Formula; Space group; Case; Method; E_vac − E_F [eV]
Mo2V; P-3m1; (11-20) slab; DFT-r2SCAN; 4.59
Fe8Sn; R-3; (02-21) surface; DFT-r2SCAN; 3.98
HfPtZn2; Fm-3m; (211) surface; DFT-r2SCAN; 4.25
AlRhNb6; Pm-3; (210) slab; DFT-r2SCAN; 4.11